Computed values

CaSn$_2$Sb$_2$ (No. 164); TPSS; electronic density of states near the Fermi level (within about 0.2 eV): 0.542 states/eV per atom
CaGa$_2$ (No. 166); DFT-PBEsol; electronic density of states near the Fermi level (within about 0.2 eV): 0.485 states/eV per atom; avg. Fermi velocity v$_F$: 7.013 10⁵ m/s
TaMoN$_2$ (No. 44); WC; electronic density of states near the Fermi level (within about 0.2 eV): 0.341 states/eV per atom; avg. Fermi velocity v$_F$: 5.066 10⁵ m/s
NbRuRhAl (No. 99); DFT-PBEsol; electronic density of states near the Fermi level (within about 0.2 eV): 0.635 states/eV per atom; avg. Fermi velocity v$_F$: 4.152 10⁵ m/s; G$_H$: 92.87 GPa; polycrystalline Young's modulus (Hill): 245.3 GPa; elastic modulus C$_{11}$: 336.5 GPa; elastic modulus C$_{12}$: 151.9 GPa